Calculated properties

Crystal, Symmetry, System, Theory, Remark, Result
Ta(CH3O) adspecies on the Al termination of Al3Ta(110), -, -, rev-vdW-DF2, -, nearest-neighbour Ta_ads–Al_surf distance 2.67 Å; intramolecular C–H bond length of the adsorbed species 1.10 Å; intramolecular Ta–O bond length of the adsorbed species 1.86 Å; intramolecular C–O bond length of the adsorbed species 1.41 Å
Si_N(inner) in freestanding 1L MoSi2N4, -, -, dielectric-dependent range-separated hybrid r2SCAN, -, equilibrium charge state at midgap -1 e; maximum stable defect charge q_max 0.00 e; lowest accessible stable charge state q -1 e
AuAl, "P2_1/m, no. 11", "randomly placed Au atoms on Al sites, 6.0 per 100 lattice sites, or 12% of the Al sites", PBEsol, "the perfect host distorts too; a cell changed shape, which a film might not allow", "r.m.s. atomic displacement √⟨u²⟩ relative to the lattice sites 0.17 Å; largest principal strain against the perfect crystal at equal volume (in any cell, uncertain by up to 2 points) 3.5 %"
clean (0001) face of Al2O3 in the alpha phase, -, "C atom (in C8H24N4Ta; bonded to 3 H and N; one of 8 alike) of reacted Ta(NMe2)5 (split into C8H24N4Ta (on Al and O) and C2H6N (on Al)), coverage 0.73 per nm²", PBEsol ΔSCF on r2SCAN+rVV10 geometries, "its lab check passed, but had no case like this; other products may be lower", "C 1s binding energy (referenced to the vacuum level of the adsorbate-free surface, calibrated to one measured line) 290.87 eV"